Computed values

Zn5S2SeTe2 (R3m) by PBEsol => calculated band gap 0.33 eV